Calculated properties

CrMn2SbO6 (P21/c), neutral O vacancy (site 2 of 3), 40-atom cell by r2SCAN (remark: not the ground state) → average outward displacement of the defect's nearest neighbors -0.014 Å, maximum displacement of a host atom from its unrelaxed position 0.262 Å
rocksaline MgMoN2, substitutional Fe on the Mo site (Fe_Mo), substitution level 1/8 by PBEsol → total magnetization of the cell 2.041 Bohr magnetons, maximum site-projected spin moment 1.913 Bohr magnetons
magnesium zinc oxide (MgZn7O8) (I-4m2), substitutional Cu on the Zn site (Cu_Zn) (site 2 of 2), substitution level 1/14 by WC → total magnetization of the cell 0.997 Bohr magnetons, maximum site-projected spin moment 0.535 Bohr magnetons
MoRu2Co (P-6m2), (11-20) surface, 6.7 Å film by WC → vacuum work function 4.00 eV
lithium palladium iodide (Li2PdI6) (P-31m), two-dimensional crystal, thickness 1 layer by r2SCAN+D3(BJ) → energy of cleavage 0.19 J/m2
intermetallic Y5PtZn4 (101) (P4/mmm), 10.4-Å-thick slab by HSEsol → calculated band gap 0.00 eV
digallium pentatelluride (Ga2Te5) (C2/m), two-dimensional crystal, thickness 1 layer by HSE06+D3 → valence band maximum below the vacuum level 5.30 eV
KNbO3 (Pm), Re substituting for Nb, 1 in 6 by PBEsol → a 3.973 Å, b-axis lattice constant 3.965 Å, unit-cell parameter c 3.972 Å, mean distance between the dopant and its 6 nearest neighbours 1.923 Å, change in cell volume per atom -2.367 %
uranium manganese phosphide (UMn4P2) (P42/mnm), (100) surface, 7.0-Å-thick slab by PET-OMat-S (machine-learned potential) → surface energy 2.29 J/m2
intermetallic NbTa5W3 (Imm2) by r2SCAN → electronic density of states near the Fermi level (within about 0.4 eV) 0.923 states/eV per atom, energy relative to the composition-weighted average of NbW8 and NbTa8 in their I4/mmm forms -55.93 meV/atom
intermetallic CoAl4 (I4/mmm), neutral Al-on-Co antisite (Al_Co), 25 atoms per supercell by AM05 → electronic density of states near the Fermi level (within about 0.4 eV) 0.391 states/eV per atom
intermetallic Sr2Cu (I4/mmm) by PBEsol (remark: without LO-TO splitting) → top zone-centre optical mode 123 cm-1